Simulation summary

[r2SCAN ΔSCF] orthorhombic-phase Hf0.5Zr0.5O2 with TiN(111) top and bottom electrodes and 5.6 O atoms added per nm², Hf atom (bonded to 6 O at 2.05 to 2.43 Å and 1 N at 2.09 Å; bonded to the added N; 2.8 Å into the orthorhombic Hf0.5Zr0.5O2 from the electrode's outer plane that the polarization points towards) at N on O's site (1.5 Å outside the electrode's outer plane that the polarization points towards) in a stack (remark: atoms' shifts narrowly missed their lab check; one small model of the interface; the oxide has a head-to-head domain wall; without the defect, a final state screened by an electron from the metal, up to 1 eV under the poorly screened one; a final state screened by an electron from the metal, up to 1 eV under the poorly screened one; the frozen core made Hf's shifts 21% too large in test molecules): XPS binding-energy shift of Hf 4f from the same atom's defect-free value = -0.44 eV
[r2SCAN ΔSCF] C-type Y2O3, Hf_Y–Si_Y complex, charge 0, on the Y site with 6 O at 2.25 to 2.33 Å, atom: Hf with 6 O at 2.03 to 2.23 Å, part of the defect (remark: such values missed their lab check, which had only other elements; the frozen core may make Hf's shifts 10 to 20% too large): Hf 4f core-level binding energy shift relative to substitutional Hf on the Y site in charge state +1 = -0.60 eV, initial-state component of the Hf 4f XPS chemical shift, referenced to hafnium substituting for yttrium in the +1 charge state = -0.61 eV, final-state contribution to the Hf 4f core-level shift relative to Hf on the Y site in charge state +1 = 0.01 eV
[PBEsol ΔSCF on HSE06 geometries] monoclinic HfO2(001) on amorphous SiO2, Hf atom (bonded to 5 O at 1.92 to 2.18 Å; 3.6 Å from the defect's centre; 1.2 Å into the monoclinic HfO2 from the interface) at an O vacancy (charge +2; 3.4 Å into the monoclinic HfO2 from the interface) in a stack (remark: atoms' shifts narrowly missed their lab check; one small model of the interface; atoms move off their sites; the defect has rebonded away from its first site; the frozen core made Hf's shifts 21% too large in test molecules): XPS binding-energy shift of Hf 4f from the same atom's defect-free value = 1.12 eV, initial-state Hf 4f binding energy shift relative to the same atom in the defect-free structure = 1.13 eV, final-state term of ΔE_B(Hf 4f) relative to the same atom in the defect-free model = -0.01 eV
[HSE06 ΔSCF] orthorhombic-phase (100) Hf0.5Zr0.5O2 on top of a-SiO2, Hf atom (bonded to 2 F at 1.92 to 2.14 Å and 4 O at 1.95 to 2.25 Å; bonded to the added F; 0.9 Å into the orthorhombic Hf0.5Zr0.5O2 from the interface) at an O vacancy with added 2 F (charge 0; at the interface) in a stack (remark: atoms' shifts narrowly missed their lab check; one small model of the interface; the alloy is an ordered stand-in; the frozen core made Hf's shifts 21% too large in test molecules): XPS binding-energy shift of Hf 4f from the same atom's defect-free value = -0.04 eV